{"formula": "Mo2In3Sb", "sg": "Fmm2", "xc": "rSCAN", "remark": "doubtful: it includes the strain energy of another functional's geometry", "ΔEf [eV atom⁻¹]": 0.12}